First-principles data

[RPBE] Al3Sc (Pm-3m), L12 structure, in compression along [100], other stresses relaxed: true compressive stress (at 0.8% compressive strain) = 1.35 GPa, true compressive stress (at 2% compressive strain) = 3.41 GPa, true compressive stress (at 4% compressive strain) = 6.86 GPa, true compressive stress (at 6% compressive strain) = 10.2 GPa, true compressive stress (at 8% compressive strain) = 13.2 GPa, true compressive stress (at 10% compressive strain) = 15.7 GPa
[RPBE] NbAl3 (I4/mmm), D022 structure, in compression along [001], other stresses relaxed: true compressive stress (at 0.8% compressive strain) = 2.02 GPa, true compressive stress (at 2% compressive strain) = 5.16 GPa, true compressive stress (at 4% compressive strain) = 10.6 GPa, true compressive stress (at 6% compressive strain) = 16.3 GPa, true compressive stress (at 8% compressive strain) = 21.9 GPa, true compressive stress (at 10% compressive strain) = 27.2 GPa